DFT (r2SCAN) run on Ta4CN3 (C2) finished: formation energy = -1.1 eV/atom
DFT (r2SCAN) run on MnNi2Pt3 (P4/mmm) finished: formation energy = -0.3 eV/atom
DFT (r2SCAN) run on Co3Be2Al (P-3m1) finished: formation energy = -0.2 eV/atom
DFT (r2SCAN) run on VNi20Al2B6 (Fm-3m) finished: formation energy = -0.4 eV/atom
DFT-PBEsol run on DyRuB2 (Pnma) finished: formation energy = -0.6 eV/atom
DFT (r2SCAN) run on K4BaSrO4 (P-3m1) finished: formation energy = -1.8 eV/atom
DFT (r2SCAN) run on Nd2MgNi2 (P4/mbm) finished: formation energy = -0.3 eV/atom
r2SCAN+rVV10 run on SrCaAl4Te8 (P422) finished: formation energy = -0.9 eV/atom
DFT (r2SCAN) run on Tm3GaO6 (Cmc21) finished: formation energy = -3.5 eV/atom
DFT (r2SCAN) run on Ti2RuOs (Fm-3m) finished: formation energy = -0.8 eV/atom
r2SCAN+rVV10 run on K2Ba3F8 (P-3m1) finished: formation energy = -3.8 eV/atom
DFT (r2SCAN) run on Ba2UO5 (Pnma) finished: formation energy = -3.3 eV/atom
r2SCANh run on La3Bi2Ga3O12 (Ia-3d) finished: formation energy = -2.5 eV/atom
DFT (r2SCAN) run on KCa2Nb3O10 (P21) finished: formation energy = -3.1 eV/atom
r2SCAN+U run on UVO5 (Pbcm) finished: formation energy = -2.9 eV/atom
DFT (r2SCAN) run on Mo2AuN (P-3m1) finished: formation energy = -0.2 eV/atom